We ran rev-vdW-DF2 on O2 on Ru(10-15) with 0.6 p-cymene nm⁻² preadsorbed (1.69 nm² cell, cymene: p-cymene) (remark: this method missed its lab check on clean surfaces; an adsorbed state may be short-lived; it may split as it lands; the search may have missed a lower arrangement of the layer) and found that its adsorption energy (negative if bound) is -2.99 eV.
We ran r²SCAN+rVV10//rev-vdW-DF2 on NiCl2 adsorbed on Al/Ni-terminated NiAl(110) precovered with 7.5 CH3 per nm² (0.94 nm² cell) (remark: the same calculation in rev-vdW-DF2 missed its lab check on clean surfaces; the layer rearranges into a higher form than its reference, and a lower one may exist; the layer has a lower arrangement that the search missed) and found that its adsorption energy (negative if bound) is -2.06 eV and its change in adsorption energy from the clean surface (positive if weaker) is 0.70 eV.
When EtOH adsorbed on GaAs(100)-(2×2), ending in As-S pairs (coverage 0.78 per nm², intact) is calculated with RPBE-D3//r²SCAN+rVV10 (remark: not checked against measurements), the adsorption energy (negative if bound) is -0.50 eV.
When C2H2 adsorbed on Ru/Si-terminated CsCl-type RuSi(110) precovered with 14.4 Si per nm² (simulation cell of 0.97 nm² in the surface plane) is calculated with rev-vdW-DF2 (remark: this method missed its lab check on clean surfaces; the surface itself rearranges; an adsorbed state may be short-lived), the adsorption energy (negative if bound) is -2.44 eV and the change in adsorption energy from the clean surface (positive if weaker) is -0.57 eV.
When Al(CH3CH(CH2)CH3)2(hfac) adsorbed on Al/Cu-terminated θ-CuAl2(101) (hfac: hexafluoroacetylacetonate) is calculated with optB88-vdW//rev-vdW-DF2 (remark: the same calculation in rev-vdW-DF2 missed its lab check; the surface itself rearranges), the adsorption energy (negative if bound) is -2.16 eV and the formation energy (against Al(s), CH4(g), H2O(g), HF(g) and H2(g)) is 10.32 eV.
We ran r²SCAN+rVV10//rev-vdW-DF2 on Al(C2H5)Cl2 adsorbed on Al/Cu-terminated η2-CuAl(001) (axes b < c < a) (remark: the same calculation in rev-vdW-DF2 missed its lab check) and found that its adsorption energy (negative if bound) is -2.32 eV and its formation energy (against Al(s), CH4(g), HCl(g) and H2(g)) is -2.98 eV.
When EtSH adsorbed on fluorinated hexagonal La2O3(0001), with 15.0 F per nm² (0.83 intact molecules per nm²) is calculated with r²SCAN+rVV10 (remark: not checked against measurements; one of several forms of this termination; the surface is metastable, as it has a lower form), the adsorption energy (negative if bound) is -0.72 eV.
We ran optB88-vdW//rev-vdW-DF2 on SiH3N(CH3)2 adsorbed on Ni/Si-terminated NiSi(111) precovered with 7.8 Ni per nm² (1.16 nm² cell) (remark: the same calculation in rev-vdW-DF2 missed its lab check on clean surfaces; an adsorbed state may be short-lived; it may split as it lands) and found that its adsorption energy (negative if bound) is -2.25 eV.
We ran vdW-DF2 on NH2 adsorbed on bare IrO2(110) (coverage 0.83 per nm², intact) (remark: the same calculation in r2SCAN+rVV10 missed its lab check; the thin slab distorts) and found that its adsorption energy (negative if bound) is -2.79 eV.
We ran RPBE//rev-vdW-DF2 on HCl adsorbed on Si-terminated IrSi(011) (axes b < a < c) precovered with 5.1 OH per nm² (simulation cell of 1.57 nm² in the surface plane) (remark: the same calculation in rev-vdW-DF2 missed its lab check on clean surfaces) and found that its adsorption energy (negative if bound) is -0.03 eV and its change in adsorption energy from the clean surface (positive if weaker) is -0.03 eV.
We ran r²SCAN+rVV10//rev-vdW-DF2 on H2(ad) on a Mo(110) slab preloaded with 1.7 acac ligands per nm² (1.75 nm² cell, acac: acetylacetonate) (remark: the same calculation in rev-vdW-DF2 missed its lab check on clean surfaces; the search may have missed a lower arrangement of the layer) and found that its adsorption energy (negative if bound) is -0.54 eV.
When AlH2Cl on Al/Ru-terminated RuAl(110) is calculated with RPBE//rev-vdW-DF2 (remark: the same calculation in rev-vdW-DF2 missed its lab check), the adsorption energy (negative if bound) is -3.28 eV and the formation energy (against Al(s), HCl(g) and H2(g)) is -3.49 eV.
We ran r²SCAN+rVV10//rev-vdW-DF2 on CH3 adsorbed on the PF3-precovered (3.3 nm⁻²), Al/Co-terminated CoAl(110) surface (simulation cell of 0.91 nm² in the surface plane) (remark: the same calculation in rev-vdW-DF2 missed its lab check on clean surfaces; the slab's lower magnetic state isn't used) and found that its adsorption energy (negative if bound) is -2.37 eV and its change in adsorption energy from the clean surface (positive if weaker) is -0.05 eV.
We ran RPBE-D3//r²SCAN+rVV10 on Pt(MeCp)Me3 adsorbed on hydroxylated bixbyite In2O3(111), with 3.4 bridging OH per nm² (0.56 intact molecules per nm²) (remark: not checked against measurements) and found that its adsorption energy (negative if bound) is -0.83 eV.
We ran r²SCAN+rVV10//rev-vdW-DF2 on Si2Cl6 adsorbed on Si-terminated NiSi2(111) precovered with 7.8 Cl per nm² (1.15 nm² cell) (remark: the same calculation in rev-vdW-DF2 missed its lab check on clean surfaces) and found that its adsorption energy (negative if bound) is -0.39 eV and its change in adsorption energy from the clean surface (positive if weaker) is 0.12 eV.
When GaEt3 adsorbed on Ge(100)-(2×1), with one Cl on each dimer atom (0.78 intact molecules per nm²) is calculated with HSE06-D3//r²SCAN+rVV10 (remark: not checked against measurements; at best metastable, as a reacted form is lower in r2SCAN+rVV10), the adsorption energy (negative if bound) is -0.58 eV.
When CF4_ads on platinum (111) is calculated with optB88-vdW//rev-vdW-DF2 (remark: the same calculation in rev-vdW-DF2 missed its lab check), the adsorption energy (negative if bound) is -0.24 eV and the formation energy (against HF(g), CH4(g) and H2(g)) is 2.22 eV.
We ran rev-vdW-DF2//r²SCAN+rVV10 on aniline adsorbed on Si(111), with one F on each top Si atom (coverage 0.87 per nm², intact) (remark: not checked against measurements; the gap nearly closes, so it's sensitive to the cell and method; an idealized termination) and found that its adsorption energy (negative if bound) is -0.33 eV.
When CoCp2 adsorbed on bare W(110) (0.88 intact molecules per nm²) is calculated with rev-vdW-DF2 (remark: the same calculation in r2SCAN+rVV10 missed its lab check; partly dissociated, with a bond stretched by over 18%), the adsorption energy (negative if bound) is -4.76 eV.
When (CH3)2NNH2 adsorbed on Rh(111) precovered with 2.5 Me-amd per nm² (1.57 nm² cell, Me-amd: N,N'-dimethylacetamidinate) is calculated with r²SCAN+rVV10//rev-vdW-DF2 (remark: the same calculation in rev-vdW-DF2 missed its lab check on clean surfaces; the slab's lower magnetic state isn't used), the adsorption energy (negative if bound) is -1.34 eV.
We ran r²SCAN+rVV10//rev-vdW-DF2 on CH3NH2 adsorbed on Al-terminated D023-ZrAl3(110) (remark: the same calculation in rev-vdW-DF2 missed its lab check) and found that its adsorption energy (negative if bound) is -1.26 eV and its formation energy (against CH4(g), NH3(g) and H2(g)) is -0.11 eV.
We ran RPBE//rev-vdW-DF2 on SiBr4 adsorbed on Si-terminated Mo3Si(110) precovered with 11.8 Si per nm² (1.35 nm² cell) (remark: the same calculation in rev-vdW-DF2 missed its lab check on clean surfaces) and found that its adsorption energy (negative if bound) is 0.30 eV.
When SiH3Cl on Si-terminated tetragonal WSi2(112) with 8.0 preadsorbed Cl atoms per nm² (simulation cell of 1.24 nm² in the surface plane) is calculated with rev-vdW-DF2 (remark: this method missed its lab check on clean surfaces; the surface itself rearranges; the layer has a lower arrangement that the search missed; may include a further rebuilding of the surface), the adsorption energy (negative if bound) is -0.30 eV and the change in adsorption energy from the clean surface (positive if weaker) is 0.03 eV.
When pyridine adsorbed on hydroxylated monoclinic ZrO2(-111), with 2.3 terminal OH, 2.3 bridging OH and 2.3 H2O per nm² (0.75 intact molecules per nm²) is calculated with ωB97M-V//r²SCAN+rVV10 (remark: not checked against measurements), the adsorption energy (negative if bound) is -1.40 eV.
When H2 on Al/Rh-terminated RhAl(110) with 6.9 preadsorbed Cl atoms/nm² (simulation cell of 1.01 nm² in the surface plane) is calculated with RPBE//rev-vdW-DF2 (remark: the same calculation in rev-vdW-DF2 missed its lab check on clean surfaces), the adsorption energy (negative if bound) is -0.14 eV.
When Si2Cl6 adsorbate on delta-Ni2Si(100) indexed with b < a < c, Ni termination, precovered with Cl at 3.8 nm⁻² (simulation cell of 1.05 nm² in the surface plane) is calculated with r²SCAN+rVV10//rev-vdW-DF2 (remark: the same calculation in rev-vdW-DF2 missed its lab check on clean surfaces; the layer rearranges into a higher form than its reference, and a lower one may exist), the adsorption energy (negative if bound) is -1.54 eV and the change in adsorption energy from the clean surface (positive if weaker) is -0.20 eV.
We ran RPBE-D3//r²SCAN+rVV10 on atomic N adsorbed on bare monoclinic WO3(001) (coverage 0.92 per nm²) (remark: not checked against measurements; at best metastable, as a reacted form is lower in r2SCAN+rVV10) and found that its adsorption energy (negative if bound) is -1.80 eV and its adsorption energy (against half a free N2 molecule) is 3.26 eV.
When HBr adsorbed on Sc/Si-terminated ScSi(010) (axes c < a < b) is calculated with RPBE//rev-vdW-DF2 (remark: the same calculation in rev-vdW-DF2 missed its lab check; some starts fell apart, so it may be short-lived), the adsorption energy (negative if bound) is -0.05 eV.
When SiCl3CH3 adsorbed on Si/Ti-terminated Ti5Si3(0001) is calculated with r²SCAN+rVV10//rev-vdW-DF2 (remark: the same calculation in rev-vdW-DF2 missed its lab check; run without spin, with rev-vdW-DF2's change with spin added; the program warned about an electronic state), the adsorption energy (negative if bound) is -1.11 eV and the formation energy (against CH4(g), SiH4(g), HCl(g) and H2(g)) is -3.60 eV.
We ran r²SCAN+rVV10//rev-vdW-DF2 on IrCp(CO)2 adsorbed on Ir(211) precovered with 7.7 O per nm² (simulation cell of 1.82 nm² in the surface plane) (remark: the same calculation in rev-vdW-DF2 missed its lab check on clean surfaces; an adsorbed state may be short-lived) and found that its adsorption energy (negative if bound) is -2.86 eV.
We ran rev-vdW-DF2//r²SCAN+rVV10 on CF/α-cristobalite SiO2(101), surface groups: 2.4 OSiMe3 nm⁻² + 2.4 OH nm⁻² (0.61 intact molecules per nm²) (remark: not checked against measurements; distant slab atoms move, so it may depend on the cell's size; one of several forms of this termination; at best metastable, as a reacted form is lower in r2SCAN+rVV10) and found that its adsorption energy (negative if bound) is -0.34 eV.
When SiH3CH3 on N(CH3)2-precovered (4.0 nm⁻²) Si-terminated tetragonal MoSi2(112) (simulation cell of 1.24 nm² in the surface plane) is calculated with optB88-vdW//rev-vdW-DF2 (remark: the same calculation in rev-vdW-DF2 missed its lab check on clean surfaces), the adsorption energy (negative if bound) is -0.40 eV and the change in adsorption energy from the clean surface (positive if weaker) is -0.03 eV.